DFT results

* HfTa3Se5O3 (Pmm2, orthorhombic): GGA-PBE (remark: doubtful: it includes the strain energy of another functional's geometry) enthalpy of mixing ΔH_mix from the Pmmm end members HfTa3O8 and HfTa3Se8 68.91 meV/atom